Relaxed structures from a DFT study of Cu substituting for Si at the Σ3 (112)[1-10] symmetric tilt grain boundary in fluorite CoSi2

They can include metastable forms and reference structures, such as a clean host or a free molecule. Learned potentials proposed many of the starting structures, and made any amorphous part.

A periodic cell (Co66CuSi131), relaxed in r2SCAN with the first 27 atoms held:
198
Lattice="11.276 0 0 0 9.2068 0 0 0 24.1439" pbc="T T T"
Si 0.94 2.665 0.966
Si 4.698 2.665 0.966
Si 8.457 2.665 0.966
Co 0.94 4.941 1.145
Co 4.698 4.941 1.145
Co 8.457 4.941 1.145
Si 0.94 7.253 1.174
Si 4.698 7.253 1.174
Si 8.457 7.253 1.174
Si 0.94 2.049 22.768
Si 4.698 2.049 22.768
Si 8.457 2.049 22.768
Si 0.94 6.707 22.861
Si 4.698 6.707 22.861
Si 8.457 6.707 22.861
Co 0.94 4.336 22.952
Co 4.698 4.336 22.952
Co 8.457 4.336 22.952
Si 2.819 5.311 23.992
Si 6.578 5.311 23.992
Si 10.336 5.311 23.992
Co 2.819 7.699 24.004
Co 6.578 7.699 24.004
Co 10.336 7.699 24.004
Si 2.819 0.884 24.141
Si 6.578 0.884 24.141
Si 10.336 0.884 24.141
Co 2.819 1.855 2
Co 6.578 1.854 1.999
Co 10.336 1.854 1.999
Si 2.819 8.726 2.095
Si 6.577 8.725 2.094
Si 10.336 8.725 2.094
Si 2.819 4.183 2.212
Si 6.578 4.181 2.21
Si 10.337 4.181 2.21
Si 0.939 1.137 3.191
Si 4.697 1.137 3.191
Si 8.456 1.136 3.193
Co 0.94 8.057 3.249
Co 4.697 8.058 3.248
Co 8.456 8.057 3.248
Si 0.941 5.721 3.269
Si 4.697 5.721 3.269
Si 8.457 5.721 3.267
Si 6.579 2.632 4.25
Si 10.336 2.632 4.25
Si 2.82 2.632 4.252
Co 6.577 4.948 4.347
Co 10.338 4.948 4.348
Co 2.82 4.948 4.352
Si 2.818 7.261 4.358
Si 6.576 7.261 4.353
Si 10.336 7.261 4.353
Co 0.939 1.893 5.349
Co 4.702 1.893 5.349
Co 8.458 1.891 5.351
Si 0.94 4.199 5.428
Si 4.699 4.199 5.428
Si 8.457 4.196 5.422
Si 0.945 8.793 5.422
Si 4.697 8.793 5.421
Si 8.458 8.792 5.42
Si 2.82 1.135 6.448
Si 6.577 1.129 6.445
Si 10.339 1.129 6.445
Si 2.82 5.729 6.521
Si 6.577 5.733 6.509
Si 10.339 5.733 6.509
Co 2.821 8.031 6.529
Co 6.577 8.031 6.523
Co 10.339 8.031 6.523
Si 0.929 2.684 7.523
Si 4.707 2.684 7.523
Si 8.456 2.672 7.525
Co 0.941 4.991 7.609
Co 4.7 4.991 7.608
Co 8.458 4.976 7.6
Si 0.941 7.287 7.635
Si 4.699 7.287 7.635
Si 8.458 7.27 7.615
Co 2.818 1.916 8.565
Co 6.583 1.905 8.611
Co 10.33 1.905 8.611
Si 2.82 4.195 8.731
Si 6.577 4.193 8.661
Si 10.339 4.193 8.66
Si 2.818 8.826 8.662
Si 6.576 8.81 8.658
Si 10.336 8.81 8.658
Si 8.457 1.115 9.639
Si 0.982 1.201 9.649
Si 4.655 1.201 9.649
Si 8.456 5.646 9.766
Si 0.945 5.699 9.759
Si 4.692 5.699 9.758
Co 8.455 8.039 9.841
Co 0.921 8.114 9.87
Co 4.714 8.114 9.871
Si 6.578 7.167 10.707
Si 10.334 7.167 10.707
Si 2.818 7.259 10.712
Si 6.59 2.503 10.791
Si 10.324 2.504 10.791
Cu 2.82 2.594 10.913
Co 6.56 4.874 10.869
Co 10.351 4.873 10.867
Co 2.818 5.061 10.882
Co 8.459 1.508 11.934
Si 0.927 3.831 11.884
Si 4.711 3.829 11.886
Si 8.457 3.913 11.892
Co 0.834 1.352 11.957
Co 4.808 1.352 11.957
Si 0.932 8.267 12.112
Si 4.704 8.267 12.112
Si 8.456 8.323 12.07
Si 2.817 6.469 13.035
Si 6.573 6.499 13.04
Si 10.337 6.499 13.04
Si 2.82 1.829 13.146
Co 2.818 4.157 13.101
Co 6.585 4.224 13.208
Co 10.329 4.225 13.208
Si 6.578 1.917 13.256
Si 10.338 1.917 13.256
Co 0.942 7.286 14.095
Co 4.691 7.285 14.095
Co 8.455 7.337 14.066
Si 0.926 0.422 14.19
Si 4.71 0.423 14.19
Si 8.457 0.459 14.177
Si 0.96 4.964 14.242
Si 4.678 4.963 14.242
Si 8.457 5.009 14.274
Co 2.818 1.123 15.287
Co 6.584 1.126 15.334
Co 10.329 1.126 15.334
Si 2.818 3.441 15.273
Si 6.579 3.461 15.334
Si 10.334 3.461 15.334
Si 2.818 8.035 15.258
Si 6.572 8.043 15.258
Si 10.34 8.043 15.258
Si 0.943 6.537 16.326
Si 4.694 6.537 16.326
Si 8.456 6.559 16.32
Si 0.947 1.92 16.407
Si 4.691 1.92 16.407
Si 8.457 1.933 16.427
Co 0.952 4.226 16.394
Co 4.685 4.226 16.394
Co 8.456 4.246 16.416
Co 2.818 7.299 17.423
Co 6.575 7.299 17.422
Co 10.337 7.299 17.422
Si 2.818 0.399 17.47
Si 6.577 0.398 17.497
Si 10.337 0.399 17.497
Si 2.818 4.995 17.478
Si 6.565 4.995 17.481
Si 10.347 4.996 17.481
Si 0.941 8.072 18.51
Si 4.696 8.072 18.51
Si 8.456 8.072 18.511
Co 0.944 1.169 18.586
Co 4.692 1.168 18.586
Co 8.456 1.169 18.597
Si 0.942 3.47 18.567
Si 4.695 3.47 18.567
Si 8.457 3.471 18.578
Si 2.819 6.536 19.599
Si 6.577 6.535 19.599
Si 10.337 6.535 19.6
Si 2.818 1.939 19.676
Si 6.573 1.938 19.676
Si 10.34 1.938 19.676
Co 2.819 4.231 19.668
Co 6.574 4.229 19.667
Co 10.339 4.23 19.667
Si 0.942 0.417 20.726
Si 4.698 0.417 20.726
Si 8.458 0.416 20.733
Si 0.941 5.02 20.732
Si 4.697 5.02 20.732
Si 8.457 5.019 20.731
Co 0.941 7.314 20.685
Co 4.7 7.314 20.685
Co 8.458 7.312 20.684
Si 2.821 8.092 21.713
Si 6.58 8.091 21.714
Si 10.338 8.091 21.714
Si 2.819 3.565 21.832
Si 6.577 3.565 21.833
Si 10.337 3.565 21.832
Co 2.819 1.167 21.91
Co 6.577 1.166 21.91
Co 10.338 1.166 21.91

A periodic cell (Co66CuSi131), relaxed in r2SCAN with the first 27 atoms held:
198
Lattice="11.276 0 0 0 9.2068 0 0 0 24.1439" pbc="T T T"
Si 0.94 2.665 0.966
Si 4.698 2.665 0.966
Si 8.457 2.665 0.966
Co 0.94 4.941 1.145
Co 4.698 4.941 1.145
Co 8.457 4.941 1.145
Si 0.94 7.253 1.174
Si 4.698 7.253 1.174
Si 8.457 7.253 1.174
Si 0.94 2.049 22.768
Si 4.698 2.049 22.768
Si 8.457 2.049 22.768
Si 0.94 6.707 22.861
Si 4.698 6.707 22.861
Si 8.457 6.707 22.861
Co 0.94 4.336 22.952
Co 4.698 4.336 22.952
Co 8.457 4.336 22.952
Si 2.819 5.311 23.992
Si 6.578 5.311 23.992
Si 10.336 5.311 23.992
Co 2.819 7.699 24.004
Co 6.578 7.699 24.004
Co 10.336 7.699 24.004
Si 2.819 0.884 24.141
Si 6.578 0.884 24.141
Si 10.336 0.884 24.141
Co 2.818 1.854 2.002
Co 6.577 1.855 2.004
Co 10.337 1.855 2.002
Si 2.82 8.727 2.091
Si 6.577 8.727 2.088
Si 10.334 8.727 2.091
Si 2.819 4.179 2.208
Si 6.578 4.181 2.21
Si 10.337 4.179 2.208
Si 0.939 1.137 3.201
Si 4.697 1.141 3.199
Si 8.457 1.141 3.199
Co 0.938 8.058 3.243
Co 4.7 8.06 3.242
Co 8.452 8.061 3.242
Si 0.94 5.722 3.264
Si 4.7 5.723 3.265
Si 8.455 5.723 3.265
Si 2.816 2.633 4.255
Si 6.577 2.635 4.258
Si 10.339 2.633 4.255
Co 2.82 4.948 4.343
Co 10.335 4.948 4.343
Co 6.577 4.952 4.346
Si 2.82 7.258 4.333
Si 6.576 7.264 4.348
Si 10.332 7.258 4.333
Co 0.94 1.896 5.366
Co 4.693 1.9 5.362
Co 8.462 1.901 5.363
Si 0.94 4.188 5.413
Si 4.699 4.2 5.423
Si 8.456 4.201 5.423
Si 0.941 8.8 5.41
Si 4.71 8.804 5.406
Si 8.448 8.804 5.406
Si 6.577 1.137 6.446
Si 2.815 1.137 6.47
Si 10.34 1.137 6.47
Si 2.821 5.736 6.502
Si 6.578 5.739 6.506
Si 10.336 5.736 6.502
Co 2.837 8.04 6.485
Co 6.578 8.037 6.519
Co 10.32 8.04 6.485
Si 4.683 2.681 7.538
Si 8.469 2.68 7.539
Si 0.94 7.262 7.531
Si 0.938 2.65 7.567
Co 0.941 4.958 7.577
Co 4.699 4.987 7.597
Co 8.457 4.987 7.598
Si 4.695 7.285 7.612
Si 8.461 7.285 7.611
Co 6.576 1.917 8.609
Si 2.822 8.812 8.63
Si 10.33 8.812 8.63
Co 2.808 1.903 8.663
Co 10.344 1.903 8.664
Si 2.819 4.205 8.668
Si 6.578 4.208 8.666
Si 10.337 4.205 8.668
Si 6.576 8.813 8.65
Si 4.699 1.145 9.644
Si 8.454 1.145 9.647
Si 0.939 5.704 9.712
Si 4.706 5.709 9.746
Si 8.446 5.708 9.748
Co 0.938 8.021 9.653
Si 0.939 1.089 9.843
Co 4.699 8.085 9.848
Co 8.452 8.083 9.846
Si 6.576 7.199 10.704
Si 2.754 7.25 10.701
Si 10.397 7.251 10.701
Si 6.577 2.54 10.783
Si 2.837 2.575 10.823
Si 10.316 2.575 10.824
Co 6.575 4.909 10.875
Co 2.872 4.954 10.861
Co 10.282 4.954 10.861
Si 0.939 4.166 11.722
Co 4.737 1.497 11.934
Co 8.417 1.504 11.936
Si 4.705 3.912 11.921
Si 8.448 3.918 11.918
Co 0.94 1.944 12.023
Cu 0.936 8.442 12.032
Si 4.68 8.329 12.075
Si 8.473 8.334 12.072
Si 2.767 6.518 13.032
Si 6.575 6.543 13.028
Si 10.384 6.52 13.031
Co 2.729 4.17 13.163
Co 10.425 4.171 13.164
Co 6.578 4.277 13.218
Si 2.881 1.876 13.25
Si 10.274 1.876 13.251
Si 6.575 1.956 13.255
Si 0.937 0.426 14.109
Co 4.682 7.324 14.061
Co 8.47 7.327 14.059
Si 4.713 0.446 14.179
Si 8.44 0.448 14.179
Si 4.643 5.003 14.246
Si 8.511 5.005 14.246
Co 0.939 7.287 14.194
Si 0.939 5.016 14.311
Co 2.828 1.117 15.328
Co 6.576 1.141 15.323
Co 10.325 1.118 15.329
Si 2.815 3.451 15.329
Si 6.576 3.483 15.331
Si 10.338 3.451 15.329
Si 2.82 8.044 15.284
Si 6.577 8.049 15.251
Si 10.335 8.046 15.283
Si 4.697 6.558 16.316
Si 8.458 6.559 16.315
Si 0.939 1.901 16.401
Si 4.697 1.934 16.423
Si 8.456 1.935 16.423
Co 0.939 4.211 16.423
Co 4.687 4.246 16.392
Co 8.466 4.248 16.392
Si 0.939 6.54 16.364
Co 2.83 7.296 17.448
Co 6.577 7.309 17.414
Co 10.324 7.296 17.447
Si 2.822 0.395 17.495
Si 6.578 0.409 17.491
Si 10.334 0.396 17.495
Si 2.815 4.997 17.488
Si 6.576 5.003 17.474
Si 10.338 4.998 17.488
Si 0.939 8.071 18.516
Si 4.705 8.08 18.517
Si 8.45 8.081 18.517
Co 0.939 1.165 18.593
Co 4.7 1.177 18.594
Co 8.454 1.178 18.594
Si 0.939 3.461 18.589
Si 4.697 3.48 18.567
Si 8.457 3.481 18.566
Si 2.821 6.533 19.614
Si 6.578 6.541 19.595
Si 10.335 6.534 19.613
Si 2.819 1.938 19.678
Si 6.577 1.945 19.679
Si 10.335 1.938 19.679
Co 2.819 4.229 19.672
Co 6.577 4.236 19.664
Co 10.336 4.23 19.672
Si 0.94 0.415 20.732
Si 4.699 0.419 20.731
Si 8.457 0.419 20.73
Si 0.94 5.019 20.735
Si 4.7 5.021 20.732
Si 8.455 5.022 20.733
Co 0.941 7.314 20.688
Co 4.703 7.316 20.688
Co 8.455 7.316 20.687
Si 2.823 8.093 21.715
Si 6.58 8.094 21.717
Si 10.337 8.093 21.715
Si 2.82 3.565 21.835
Si 6.578 3.567 21.83
Si 10.336 3.565 21.835
Co 2.818 1.167 21.911
Co 6.578 1.17 21.911
Co 10.337 1.167 21.911

A periodic cell (Co66CuSi131), relaxed in r2SCAN with the first 27 atoms held:
198
Lattice="11.276 0 0 0 9.2068 0 0 0 24.1439" pbc="T T T"
Si 0.94 2.665 0.966
Si 4.698 2.665 0.966
Si 8.457 2.665 0.966
Co 0.94 4.941 1.145
Co 4.698 4.941 1.145
Co 8.457 4.941 1.145
Si 0.94 7.253 1.174
Si 4.698 7.253 1.174
Si 8.457 7.253 1.174
Si 0.94 2.049 22.768
Si 4.698 2.049 22.768
Si 8.457 2.049 22.768
Si 0.94 6.707 22.861
Si 4.698 6.707 22.861
Si 8.457 6.707 22.861
Co 0.94 4.336 22.952
Co 4.698 4.336 22.952
Co 8.457 4.336 22.952
Si 2.819 5.311 23.992
Si 6.578 5.311 23.992
Si 10.336 5.311 23.992
Co 2.819 7.699 24.004
Co 6.578 7.699 24.004
Co 10.336 7.699 24.004
Si 2.819 0.884 24.141
Si 6.578 0.884 24.141
Si 10.336 0.884 24.141
Co 2.819 1.857 2.007
Co 6.577 1.855 2.006
Co 10.336 1.857 2.007
Si 2.818 8.729 2.093
Si 6.577 8.728 2.093
Si 10.337 8.729 2.093
Si 2.818 4.184 2.212
Si 6.578 4.181 2.207
Si 10.337 4.184 2.212
Si 0.939 1.148 3.211
Si 4.697 1.145 3.209
Si 8.456 1.145 3.209
Co 0.939 8.067 3.247
Co 4.695 8.064 3.249
Co 8.458 8.064 3.249
Si 0.94 5.73 3.266
Si 4.696 5.729 3.265
Si 8.459 5.729 3.265
Si 2.819 2.643 4.263
Si 6.578 2.641 4.261
Si 10.336 2.643 4.263
Co 2.818 4.961 4.346
Co 6.578 4.957 4.338
Co 10.338 4.961 4.346
Si 6.576 7.271 4.345
Si 2.815 7.276 4.356
Si 10.338 7.276 4.355
Co 0.94 1.915 5.378
Co 4.701 1.909 5.375
Co 8.456 1.909 5.375
Si 0.94 4.218 5.43
Si 4.698 4.206 5.416
Si 8.457 4.206 5.416
Si 0.941 8.818 5.417
Si 4.692 8.814 5.417
Si 8.465 8.814 5.417
Si 2.821 1.161 6.483
Si 6.578 1.158 6.489
Si 10.334 1.161 6.483
Si 2.818 5.758 6.505
Si 6.578 5.76 6.491
Si 10.338 5.758 6.505
Co 2.809 8.061 6.525
Co 6.578 8.061 6.506
Co 10.348 8.061 6.524
Si 0.938 2.707 7.549
Si 4.707 2.685 7.564
Si 8.445 2.685 7.564
Co 0.94 5.011 7.605
Co 4.707 4.998 7.574
Co 8.45 4.998 7.574
Si 4.698 7.299 7.59
Si 8.457 7.3 7.59
Si 0.94 7.307 7.65
Co 2.825 1.95 8.663
Co 6.577 1.92 8.691
Co 10.326 1.95 8.664
Si 2.83 4.24 8.659
Si 6.578 4.222 8.652
Si 10.325 4.24 8.659
Si 2.82 8.844 8.661
Si 6.575 8.836 8.65
Si 10.331 8.843 8.661
Si 0.938 1.193 9.641
Si 4.695 5.728 9.715
Si 8.456 5.728 9.715
Si 4.682 1.162 9.77
Si 8.471 1.162 9.77
Si 0.938 5.696 9.777
Co 4.695 8.079 9.795
Co 8.455 8.079 9.795
Co 0.937 8.137 9.888
Si 2.835 7.228 10.704
Si 10.316 7.228 10.704
Si 6.575 7.257 10.703
Co 2.849 4.984 10.841
Co 6.575 4.97 10.836
Co 10.302 4.984 10.841
Si 2.768 2.609 10.865
Si 6.576 2.564 10.856
Si 10.384 2.608 10.865
Si 4.733 4.072 11.739
Si 8.417 4.072 11.738
Cu 0.937 3.767 11.846
Co 0.94 1.173 11.95
Si 4.687 8.467 12.016
Si 8.464 8.467 12.017
Co 4.646 1.713 12.051
Co 8.508 1.712 12.052
Si 0.939 8.16 12.129
Si 2.82 6.373 13.008
Si 10.328 6.372 13.008
Si 6.574 6.475 13.002
Co 2.967 4.053 13.122
Co 10.183 4.052 13.121
Si 2.686 1.798 13.245
Si 10.467 1.797 13.244
Co 6.576 4.147 13.156
Si 6.576 1.859 13.28
Co 4.691 7.325 14.012
Co 8.458 7.325 14.012
Si 0.937 4.838 14.125
Co 0.936 7.168 14.087
Si 0.938 0.296 14.228
Si 4.683 0.433 14.197
Si 8.469 0.433 14.197
Si 4.719 4.994 14.247
Si 8.432 4.995 14.247
Si 2.814 7.976 15.233
Si 6.576 8.018 15.221
Si 10.337 7.977 15.233
Co 2.801 1.068 15.336
Co 6.576 1.091 15.339
Co 10.351 1.068 15.336
Si 2.826 3.411 15.304
Si 6.576 3.435 15.321
Si 10.326 3.411 15.304
Co 0.938 4.183 16.348
Si 0.938 6.479 16.311
Si 4.694 6.536 16.288
Si 8.459 6.535 16.288
Si 0.938 1.884 16.423
Si 4.686 1.902 16.421
Si 8.466 1.902 16.421
Co 4.699 4.22 16.382
Co 8.453 4.22 16.381
Co 2.817 7.268 17.406
Co 6.577 7.279 17.391
Co 10.335 7.269 17.406
Si 2.818 0.366 17.505
Si 6.578 0.38 17.503
Si 10.337 0.366 17.505
Si 2.807 4.962 17.458
Si 6.576 4.977 17.475
Si 10.344 4.963 17.458
Si 0.939 3.455 18.546
Si 0.938 8.044 18.5
Si 4.698 8.051 18.498
Si 8.454 8.052 18.498
Co 0.939 1.149 18.598
Co 4.695 1.152 18.594
Co 8.459 1.153 18.594
Si 4.697 3.458 18.56
Si 8.458 3.458 18.56
Si 2.818 6.519 19.59
Si 6.578 6.526 19.585
Si 10.338 6.52 19.59
Si 2.816 1.924 19.678
Si 6.577 1.927 19.675
Si 10.338 1.925 19.679
Co 2.816 4.216 19.656
Co 6.577 4.219 19.66
Co 10.339 4.216 19.656
Si 0.94 0.404 20.734
Si 4.699 0.406 20.733
Si 8.458 0.407 20.733
Si 0.94 5.007 20.725
Si 4.696 5.008 20.725
Si 8.459 5.009 20.725
Co 0.941 7.301 20.68
Co 4.699 7.302 20.675
Co 8.458 7.303 20.675
Si 2.821 8.081 21.708
Si 6.579 8.081 21.708
Si 10.337 8.081 21.708
Si 2.819 3.56 21.827
Si 6.578 3.561 21.829
Si 10.337 3.561 21.828
Co 2.819 1.158 21.914
Co 6.578 1.16 21.912
Co 10.337 1.159 21.914

A periodic cell (Co66CuSi131), relaxed in r2SCAN with the first 27 atoms held:
198
Lattice="11.276 0 0 0 9.2068 0 0 0 24.1439" pbc="T T T"
Si 0.94 2.665 0.966
Si 4.698 2.665 0.966
Si 8.457 2.665 0.966
Co 0.94 4.941 1.145
Co 4.698 4.941 1.145
Co 8.457 4.941 1.145
Si 0.94 7.253 1.174
Si 4.698 7.253 1.174
Si 8.457 7.253 1.174
Si 0.94 2.049 22.768
Si 4.698 2.049 22.768
Si 8.457 2.049 22.768
Si 0.94 6.707 22.861
Si 4.698 6.707 22.861
Si 8.457 6.707 22.861
Co 0.94 4.336 22.952
Co 4.698 4.336 22.952
Co 8.457 4.336 22.952
Si 2.819 5.311 23.992
Si 6.578 5.311 23.992
Si 10.336 5.311 23.992
Co 2.819 7.699 24.004
Co 6.578 7.699 24.004
Co 10.336 7.699 24.004
Si 2.819 0.884 24.141
Si 6.578 0.884 24.141
Si 10.336 0.884 24.141
Co 2.819 1.854 1.999
Co 6.577 1.854 1.999
Co 10.336 1.853 1.999
Si 2.819 8.724 2.093
Si 6.576 8.724 2.093
Si 10.337 8.724 2.093
Si 2.819 4.179 2.21
Si 6.578 4.181 2.21
Si 10.337 4.18 2.21
Si 0.939 1.133 3.189
Si 4.697 1.133 3.189
Si 8.456 1.134 3.189
Co 0.939 8.054 3.247
Co 4.697 8.055 3.246
Co 8.456 8.054 3.243
Si 0.94 5.718 3.269
Si 4.699 5.719 3.269
Si 8.457 5.718 3.269
Si 6.578 2.63 4.247
Si 10.337 2.629 4.248
Si 2.82 2.627 4.25
Si 6.577 7.255 4.346
Si 10.335 7.254 4.346
Co 2.82 4.943 4.351
Co 6.578 4.944 4.351
Co 10.337 4.943 4.35
Si 2.818 7.255 4.351
Co 0.94 1.885 5.346
Co 4.7 1.885 5.346
Co 8.458 1.89 5.345
Si 0.94 4.191 5.426
Si 4.699 4.191 5.426
Si 8.458 4.196 5.43
Si 0.942 8.782 5.422
Si 4.7 8.782 5.422
Si 8.458 8.791 5.411
Si 2.82 1.105 6.431
Si 6.58 1.123 6.436
Si 10.335 1.123 6.436
Si 2.821 5.725 6.515
Si 6.576 5.726 6.516
Si 10.341 5.726 6.516
Co 2.821 8.017 6.522
Co 6.586 8.025 6.511
Co 10.331 8.025 6.51
Si 0.937 2.672 7.519
Si 4.699 2.672 7.519
Si 8.456 2.675 7.518
Co 0.947 4.976 7.608
Co 4.694 4.977 7.608
Co 8.459 4.973 7.615
Si 0.936 7.268 7.629
Si 4.703 7.268 7.631
Si 8.458 7.261 7.615
Co 2.818 1.871 8.578
Co 6.59 1.907 8.597
Co 10.323 1.907 8.598
Si 6.599 8.801 8.641
Si 10.312 8.801 8.641
Si 2.82 4.165 8.673
Si 6.565 4.2 8.68
Si 10.351 4.2 8.68
Si 2.818 8.731 8.706
Si 0.935 1.128 9.588
Si 4.702 1.129 9.586
Si 8.457 1.116 9.64
Si 8.456 5.635 9.785
Si 1.001 5.675 9.795
Si 4.636 5.676 9.795
Co 8.455 8.039 9.844
Co 0.856 8.103 9.815
Co 4.779 8.105 9.818
Si 6.582 7.152 10.7
Si 10.33 7.153 10.699
Si 2.819 2.444 10.761
Si 6.578 2.5 10.777
Si 10.337 2.5 10.777
Cu 2.818 7.172 10.81
Co 2.819 4.733 10.901
Co 6.556 4.87 10.896
Co 10.355 4.871 10.896
Co 0.938 1.424 11.882
Co 4.705 1.42 11.88
Co 8.459 1.524 11.926
Si 8.456 3.904 11.912
Si 0.938 3.806 11.953
Si 4.698 3.802 11.956
Si 1.013 8.226 12.062
Si 4.622 8.223 12.064
Si 8.456 8.329 12.067
Si 2.817 6.488 13.047
Si 6.567 6.516 13.037
Si 10.341 6.517 13.036
Si 2.821 1.922 13.213
Si 6.553 1.936 13.228
Si 10.361 1.937 13.229
Co 2.818 4.23 13.234
Co 6.583 4.246 13.227
Co 10.331 4.246 13.227
Si 0.938 0.445 14.141
Si 4.699 0.444 14.141
Co 0.931 7.324 14.099
Co 4.703 7.322 14.101
Co 8.455 7.354 14.066
Si 8.456 0.483 14.159
Si 0.943 5.003 14.285
Si 4.695 5.002 14.284
Si 8.457 5.024 14.283
Co 2.819 1.131 15.299
Co 6.572 1.14 15.31
Co 10.341 1.141 15.31
Si 2.818 3.462 15.35
Si 6.577 3.47 15.343
Si 10.335 3.471 15.343
Si 2.818 8.049 15.264
Si 6.579 8.062 15.263
Si 10.333 8.063 15.262
Si 0.938 6.558 16.336
Si 4.697 6.558 16.336
Si 8.456 6.572 16.321
Si 0.943 1.932 16.408
Si 4.694 1.931 16.408
Si 8.456 1.94 16.41
Co 0.937 4.243 16.426
Co 4.699 4.243 16.426
Co 8.456 4.255 16.42
Co 2.818 7.31 17.431
Co 6.579 7.313 17.426
Co 10.333 7.313 17.426
Si 2.818 0.408 17.477
Si 6.576 0.412 17.482
Si 10.337 0.412 17.482
Si 2.818 5.008 17.494
Si 6.576 5.01 17.494
Si 10.336 5.011 17.494
Si 0.938 8.082 18.513
Si 4.698 8.082 18.513
Si 8.456 8.085 18.514
Co 0.941 1.177 18.586
Co 4.695 1.177 18.587
Co 8.456 1.179 18.585
Si 0.939 3.475 18.585
Si 4.698 3.475 18.585
Si 8.457 3.479 18.581
Si 2.819 6.541 19.604
Si 6.578 6.543 19.603
Si 10.336 6.543 19.602
Si 2.818 1.943 19.678
Si 6.576 1.944 19.676
Si 10.336 1.944 19.676
Co 2.819 4.235 19.676
Co 6.578 4.236 19.675
Co 10.336 4.237 19.675
Si 0.94 0.421 20.727
Si 4.699 0.421 20.727
Si 8.458 0.422 20.726
Si 0.94 5.025 20.736
Si 4.698 5.025 20.737
Si 8.457 5.026 20.737
Co 0.94 7.319 20.686
Co 4.7 7.318 20.686
Co 8.458 7.32 20.686
Si 2.821 8.095 21.715
Si 6.579 8.095 21.715
Si 10.338 8.096 21.715
Si 2.819 3.566 21.837
Si 6.578 3.567 21.836
Si 10.336 3.567 21.836
Co 2.819 1.169 21.91
Co 6.578 1.169 21.909
Co 10.337 1.17 21.909
